Within rSCAN, a sheet of Bi2Sb4Te9 is found to have an EA of 4.41 eV.
A neutral Ge vacancy (site 2 of 3) in Ge7Si (R3) (32-atom cell) was studied in GFN1-xTB (tight binding), where its density of states N(E) averaged over approximately EF ± 0.4 eV equals 0.317 states/eV per atom.
Within PBE+D3(BJ), neutral antisite I on the S sublattice (site 3 of 4) in monoclinic Sb4S4BrI3 (Pm) (cell size N_atoms = 24) is found to have an average outward relaxation of the first-neighbor shell around the defect of 0.223 Å and a displacement d_max of the most displaced host atom of 0.434 Å.
MoRu3 (P63/mmc) was studied in r²SCAN, where its density of states N(E) averaged over approximately EF ± 0.4 eV equals 0.905 states/eV per atom.
A sheet of InGaSe2 (R3m) (1 layer) was studied in PBE+D3(BJ) (remark: doubtful), where its EA equals 4.45 eV.
Within GGA-PBE, orthorhombic ordered InAs0.5Sb0.5 (Pmn21) is found to have an atomic volume of 33.0 Å³ per atom.
As measured, SnS2 (P-3m1) has a band gap of 2.22 eV (single crystal, n-type, grown by chlorine vapor transport). Within HSEsol, tetragonal SnS2 (I41/amd) is found to have a calculated largest Eg near the Fermi energy of 1.968 eV and a calculated energy gap between occupied and unoccupied states of 1.968 eV.
Within GGA-PBEsol, monoclinic YSc4AlN6 (Pm) is found to have a formation energy referenced to the P2/m phases of YSc5N6 and YAl5N6 of 52.03 meV/atom.
orthorhombic ordered Ba1.5Sr0.5S3 (Imm2) was studied in r²SCAN, where its ρ equals 4.101 g/cc, its mean nearest-neighbour distance equals 2.676 Å, its lattice parameter a equals 5.921 Å, its unit-cell edge length b equals 5.929 Å, its c lattice constant equals 15.96 Å and its average distance from Ba to its 5 nearest neighbors equals 3.163 Å.
Within GGA-PBEsol, the (001) surface of PdAg2 (Immm) (8.6 Å film) is found to have a total DOS at the Fermi energy of 0.283 states/eV per atom.
A Se atom occupying a Te lattice site (next to 3 Sb) in rhombohedral InSbSTe2 (R3m) (1-in-14 replacement) was studied in r²SCAN+D3(BJ), where its substitution energy equals -0.18 eV.
theta-TaN(11-20) (P-6m2) (7.3-Å-thick slab) was studied in SevenNet-0 (machine-learned potential), where its surface energy σ equals 2.02 J m⁻².
Sb substituting for Te (next to 3 W) in WMoTe4 (P-6m2) (under +1% of biaxial strain in the (0001) plane, 1 in 16) was studied in vdW-DF-C09 (remark: doubtful: it includes the strain energy of another functional's geometry), where its substitution energy equals 1.10 eV.
Within GGA-PBE, orthorhombic BaSn(1 0 0) (Cmcm) (8.1-Å-thick slab) is found to have a density of states N(E) averaged over approximately EF ± 0.2 eV of 1.131 states/eV per atom.
Within GGA-PBE, tetragonal NaYAgIn (P4mm) is found to have an atomic volume of 25.4 Å³ per atom.
CrSBr (Pmmn) was studied in r²SCAN+rVV10 (remark: doubtful: it includes the strain energy of another functional's geometry), where its E_f equals -1.18 eV atom⁻¹.